Computed values

InP [F4̄3m, No. 216], periodically ordered alloy containing 1 Al_In per 8 In lattice sites, F4̄3m In₇AlP₈ cell, zero net charge, [111] tensile loading, transverse and shear stresses relaxed / r²SCAN / tensile Cauchy stress σ at a strain of 15%: 12.9 GPa / tensile Cauchy stress σ at a strain of 16.3%: 13.0 GPa / tensile Cauchy stress σ at a strain of 17.5%: 13.0 GPa / tensile Cauchy stress σ at a strain of 18.8%: 12.5 GPa / tensile Cauchy stress σ at a strain of 20%: 11.9 GPa
CoFe [Pm-3m], in tension along [100], other stresses relaxed / RPBE / tensile Cauchy stress σ at a strain of 1%: 1.44 GPa / tensile Cauchy stress σ at a strain of 2.5%: 3.49 GPa / tensile Cauchy stress σ at a strain of 5%: 6.45 GPa / tensile Cauchy stress σ at a strain of 7.5%: 8.90 GPa / tensile Cauchy stress σ at a strain of 10%: 10.7 GPa / tensile Cauchy stress σ at a strain of 12.5%: 11.9 GPa
CuPd [Pm-3m], in tension along [111], other stresses relaxed / PBEsol (remark: past the first instability in r2SCAN) / tensile Cauchy stress σ at a strain of 10%: 15.6 GPa / tensile Cauchy stress σ at a strain of 12.5%: 17.2 GPa / tensile Cauchy stress σ at a strain of 15%: 18.1 GPa / tensile Cauchy stress σ at a strain of 17.5%: 18.6 GPa / tensile Cauchy stress σ at a strain of 20%: 18.7 GPa / tensile Cauchy stress σ at a strain of 22.5%: 18.6 GPa
Os [P63/mmc], in tension along [2-1-10], other stresses relaxed / PBEsol / tensile Cauchy stress σ at a strain of 1%: 6.54 GPa / tensile Cauchy stress σ at a strain of 2.5%: 15.1 GPa / tensile Cauchy stress σ at a strain of 5%: 26.5 GPa / tensile Cauchy stress σ at a strain of 7.5%: 34.6 GPa / tensile Cauchy stress σ at a strain of 10%: 39.5 GPa / tensile Cauchy stress σ at a strain of 12.5%: 40.7 GPa
WSe₂ [P6₃/mmc, No. 194], 2H, uniaxial tensile stress along [101̄0] / rev-vdW-DF2 / tensile Cauchy stress σ at a strain of 30%: 22.7 GPa / tensile Cauchy stress σ at a strain of 32.5%: 22.0 GPa
Y₂O₃ [Ia3̄, No. 206], bixbyite-type, [110] tensile loading, all other stress components relaxed / RPBE / tensile Cauchy stress σ at a strain of 1%: 1.59 GPa / tensile Cauchy stress σ at a strain of 2.5%: 3.84 GPa / tensile Cauchy stress σ at a strain of 5%: 7.26 GPa / tensile Cauchy stress σ at a strain of 7.5%: 10.2 GPa / tensile Cauchy stress σ at a strain of 10%: 12.6 GPa / tensile Cauchy stress σ at a strain of 12.5%: 14.4 GPa
SiC [F4̄3m, No. 216], relaxed [100] tensile loading at a fixed hydrostatic pressure of 8 GPa, with the pressurized crystal as the stress and strain reference / RPBE / tensile Cauchy stress σ at a strain of 30%: 96.3 GPa / tensile Cauchy stress σ at a strain of 32.5%: 98.2 GPa / tensile Cauchy stress σ at a strain of 35%: 97.7 GPa / tensile Cauchy stress σ at a strain of 37.5%: 95.2 GPa
NiAl [Pm3̄m, No. 221], tensile axis ∥ [210], all other σ_ij = 0 / PBEsol / tensile Cauchy stress σ at a strain of 1%: 1.52 GPa / tensile Cauchy stress σ at a strain of 2.5%: 3.46 GPa / tensile Cauchy stress σ at a strain of 5%: 6.01 GPa / tensile Cauchy stress σ at a strain of 7.5%: 8.01 GPa / tensile Cauchy stress σ at a strain of 10%: 9.77 GPa / tensile Cauchy stress σ at a strain of 12.5%: 11.1 GPa
CaO [Fm3̄m, No. 225], tensile axis ∥ [110], all other σ_ij = 0 / RPBE (remark: past the first instability in r2SCAN) / tensile Cauchy stress σ at a strain of 32.5%: 18.5 GPa / tensile Cauchy stress σ at a strain of 35%: 18.1 GPa
Cu [Fm3̄m, No. 225], periodically ordered alloy containing 1 Te_Cu per 16 Cu lattice sites, neutral Cu₁₅Te cell of space group Im-3m, uniaxial tension along [110], other stress components relaxed / r²SCAN / tensile Cauchy stress σ at a strain of 1%: 1.04 GPa / tensile Cauchy stress σ at a strain of 2.5%: 2.33 GPa / tensile Cauchy stress σ at a strain of 5%: 3.39 GPa / tensile Cauchy stress σ at a strain of 6.2%: 3.57 GPa / tensile Cauchy stress σ at a strain of 7.5%: 3.65 GPa / tensile Cauchy stress σ at a strain of 8.8%: 3.64 GPa
GaN [P6₃mc, No. 186], periodically ordered alloy containing 1 Mg_Ga per 8 Ga lattice sites, WZ structure, P3m1 Ga₇MgN₈ cell, charge state q = 0, tension ∥ [0001], other σ_ij = 0 / RPBE / tensile Cauchy stress σ at a strain of 1%: 2.46 GPa / tensile Cauchy stress σ at a strain of 2.5%: 6.23 GPa / tensile Cauchy stress σ at a strain of 5%: 12.4 GPa / tensile Cauchy stress σ at a strain of 7.5%: 18.2 GPa / tensile Cauchy stress σ at a strain of 10%: 22.7 GPa / tensile Cauchy stress σ at a strain of 12.5%: 24.7 GPa
CdTe [F4̄3m, No. 216], tensile axis ∥ [221], all other σ_ij = 0 / PBEsol / tensile Cauchy stress σ at a strain of 15%: 5.47 GPa / tensile Cauchy stress σ at a strain of 17.5%: 5.76 GPa / tensile Cauchy stress σ at a strain of 19%: 5.77 GPa / tensile Cauchy stress σ at a strain of 20%: 5.83 GPa / tensile Cauchy stress σ at a strain of 21.2%: 5.73 GPa / tensile Cauchy stress σ at a strain of 22.5%: 5.39 GPa
BaZrO₃ [Pm3̄m, No. 221], cubic perovskite phase, loaded in tension along [111] under uniaxial-stress conditions / RPBE (remark: past the first instability in r2SCAN) / tensile Cauchy stress σ at a strain of 22.5%: 33.1 GPa / tensile Cauchy stress σ at a strain of 25%: 35.5 GPa / tensile Cauchy stress σ at a strain of 27.5%: 37.6 GPa / tensile Cauchy stress σ at a strain of 30%: 39.6 GPa / tensile Cauchy stress σ at a strain of 32.5%: 41.3 GPa / tensile Cauchy stress σ at a strain of 35%: 42.8 GPa
AlN [P6₃mc, No. 186], periodically ordered alloy containing 1 Te_N per 8 N lattice sites, WZ structure, P3m1 Al₈N₇Te cell, charge state q = 0, tension ∥ [0001], other σ_ij = 0 / r²SCAN / tensile Cauchy stress σ at a strain of 1%: 3.21 GPa / tensile Cauchy stress σ at a strain of 2.5%: 7.87 GPa / tensile Cauchy stress σ at a strain of 5%: 15.0 GPa / tensile Cauchy stress σ at a strain of 6.2%: 18.0 GPa / tensile Cauchy stress σ at a strain of 7.5%: 20.7 GPa / tensile Cauchy stress σ at a strain of 8.8%: 22.3 GPa
Sb₂Te₃ [R3̄m, No. 166], tetradymite structure, uniaxial tension along [101̄0], other stresses relaxed / rev-vdW-DF2 (remark: past the first instability in r2SCAN+rVV10) / tensile Cauchy stress σ at a strain of 22.5%: 5.66 GPa / tensile Cauchy stress σ at a strain of 25%: 5.73 GPa / tensile Cauchy stress σ at a strain of 27.5%: 5.61 GPa
Mo₂C [Pbcn, No. 60], ζ-Fe₂N-type structure (a < c < b), uniaxial tension along [010], other stresses relaxed / RPBE (remark: past the first instability in r2SCAN) / tensile Cauchy stress σ at a strain of 27.5%: 31.8 GPa
SnO₂ [P4₂/mnm, No. 136], rutile-type, tension parallel to [110] (other stress components fully relaxed) / PBEsol / tensile Cauchy stress σ at a strain of 1%: 3.17 GPa / tensile Cauchy stress σ at a strain of 2.5%: 7.57 GPa / tensile Cauchy stress σ at a strain of 5%: 13.9 GPa / tensile Cauchy stress σ at a strain of 7.5%: 18.6 GPa
Ru [P6₃/mmc, No. 194], periodically ordered alloy containing 1 Pt_Ru per 16 Ru lattice sites, P6̄m2 Ru₁₅Pt cell, zero net charge, [0001] tensile loading, transverse and shear stresses relaxed / r²SCAN / tensile Cauchy stress σ at a strain of 12.5%: 37.7 GPa / tensile Cauchy stress σ at a strain of 15%: 37.5 GPa
CoAl [Pm3̄m, No. 221], relaxed [111] tensile loading at a fixed hydrostatic pressure of 8 GPa, with the pressurized crystal as the stress and strain reference / r²SCAN (remark: run without spin, though a magnetic state lies lower at the highest stress) / tensile Cauchy stress σ at a strain of 1%: 4.20 GPa / tensile Cauchy stress σ at a strain of 2.5%: 9.79 GPa / tensile Cauchy stress σ at a strain of 5%: 17.7 GPa / tensile Cauchy stress σ at a strain of 7.5%: 23.9 GPa / tensile Cauchy stress σ at a strain of 10%: 28.6 GPa / tensile Cauchy stress σ at a strain of 12.5%: 32.2 GPa
BAs [F4̄3m, No. 216], relaxed [100] tensile loading at a fixed hydrostatic pressure of 4 GPa, with the pressurized crystal as the stress and strain reference / RPBE / tensile Cauchy stress σ at a strain of 30%: 51.0 GPa / tensile Cauchy stress σ at a strain of 32.5%: 51.1 GPa / tensile Cauchy stress σ at a strain of 35%: 50.2 GPa / tensile Cauchy stress σ at a strain of 37.5%: 48.5 GPa
NbN [Fm3̄m, No. 225], tensile axis ∥ [210], all other σ_ij = 0 / PBEsol (remark: in r2SCAN the structure is unstable, or nearly so, even before it's strained) / tensile Cauchy stress σ at a strain of 1%: 3.13 GPa / tensile Cauchy stress σ at a strain of 2.5%: 8.15 GPa / tensile Cauchy stress σ at a strain of 5%: 14.3 GPa / tensile Cauchy stress σ at a strain of 6.2%: 16.7 GPa / tensile Cauchy stress σ at a strain of 6.6%: 16.9 GPa / tensile Cauchy stress σ at a strain of 7.5%: 16.2 GPa
NbSi₂ [P6₂22, No. 180], C40 structure, uniaxial tension along [21̄1̄0], all other stress components relaxed / PBEsol / tensile Cauchy stress σ at a strain of 1%: 3.37 GPa / tensile Cauchy stress σ at a strain of 2.5%: 7.98 GPa / tensile Cauchy stress σ at a strain of 5%: 14.6 GPa / tensile Cauchy stress σ at a strain of 7.5%: 19.9 GPa / tensile Cauchy stress σ at a strain of 10%: 24.1 GPa / tensile Cauchy stress σ at a strain of 12.5%: 27.2 GPa
SnS₂ [P3̄m1, No. 164], 1T, uniaxial stress, tensile along [0001], other stress components fully relaxed / rev-vdW-DF2 / tensile Cauchy stress σ at a strain of 1%: 0.24 GPa / tensile Cauchy stress σ at a strain of 2.5%: 0.55 GPa / tensile Cauchy stress σ at a strain of 5%: 0.90 GPa / tensile Cauchy stress σ at a strain of 7.5%: 1.16 GPa / tensile Cauchy stress σ at a strain of 8.8%: 1.24 GPa / tensile Cauchy stress σ at a strain of 10%: 1.27 GPa
W [Im3̄m, No. 229], periodically ordered alloy containing 1 Cr_W per 16 W lattice sites, neutral W₁₅Cr supercell, space group Pm-3m, uniaxial tension along [100], transverse stresses relaxed / RPBE / tensile Cauchy stress σ at a strain of 1%: 3.72 GPa / tensile Cauchy stress σ at a strain of 2.5%: 8.86 GPa / tensile Cauchy stress σ at a strain of 5%: 16.3 GPa / tensile Cauchy stress σ at a strain of 7.5%: 22.2 GPa / tensile Cauchy stress σ at a strain of 10%: 25.7 GPa / tensile Cauchy stress σ at a strain of 12.5%: 26.7 GPa